Simulation summary

1. NaBa4CuO4(CO3)2 (space group I-42m): r2SCAN meta-GGA net magnetic moment 0.0 μB/atom
2. Na2EuAu2 (space group P-3m1): DFT (PBE) net magnetic moment 0.0 μB/atom
3. AcNiO$_3$ (space group Pm$\bar{3}$m), double counting: fixed, kelvin: 600: PBEsol+DMFT at 600 K with a fixed double counting, paramagnetic paramagnet's gap by DMFT 0.0 eV, mass enhancement by DMFT 2.4, electronic heat capacity coefficient γ by DMFT, per formula unit 6.8 mJ/(mol K²), paramagnet's largest lasting local moment along one axis by DMFT 0.5 μB, largest instantaneous local moment along one axis by DMFT 1.32 μB
4. β-tellurium dioxide: r²SCAN+D4 density 5.73 g/cm³, energy above competing phases -59 meV/atom; vs lab value: density = 5.9 g/cm³ (tellurite, specific gravity of mineral)
5. FeSbO$_3$ (space group R3m): a test of r²SCAN+U's magnetic order (no splitting calculated) mean altermagnetic splitting in HSE06 0.000 eV
6. CuAu-ordered silver indium selenide (space group P$\bar{4}$m2): HSE06 hybrid DFT calculated band gap 0.7 eV; vs lab value: AgInSe2 (chalcopyrite, I-42d): band gap = 1.24 eV
7. FeOsB4 (space group Pmn21): r2SCAN meta-GGA formation energy -0.1 eV/atom
8. NaLaS$_2$ (sodium lanthanum sulfide) (space group I4$_1$/amd): r²SCAN+rVV10 volume 25 Å³/atom
9. TiF$_2$ (titanium difluoride) (space group Amm2): r²SCAN+U formation energy -3.2 eV/atom
10. CsHf$_2$Se$_4$ (space group P2/m), spin-unpolarized: DFT (PBE) volume 32 Å³/atom
11. CeCr$_2$Si$_2$C (space group P4/mmm): r2SCAN meta-GGA density 6.06 g/cm³, energy above competing phases -39 meV/atom, cohesive energy 5.09 eV/atom, states at Fermi level 0.75 per eV per atom
12. YbOCl (ytterbium oxychloride) (space group R$\bar{3}$m): DFT (PBEsol) energy to lift an f electron into the empty bands, in the Hubbard-I limit 7.6 eV